AgHg₂AsBr₂ [No. 33] by r2SCAN, averaged at 300 K → direction-averaged hole mass 2.54 m₀